First-principles data

compound & symmetry & case & theory & surface formation energy [J/m^2] \\
\hline
CsRbH2Cl4 & I422 & (100) surface, 7.2 Å film & PET-MAD-S 1.6 (machine-learned potential) & 0.11 \\
(0001)-oriented Ta$_{2}$MoCo$_{9}$ surface & P-3m1, No. 164 & film thickness 6.2 Å & MACE-MPA-0 (machine-learned potential) & 2.59 \\